{"compound": "trigonal Hf2Se4Te2Zr", "space_group": "No. 156", "system": "point defect I_Se (site 4 of 4), 1 in 16", "method": "DFT (LDA)", "remark": "doubtful: it includes the strain energy of another functional's geometry", "energy of substitution [eV]": 0.1}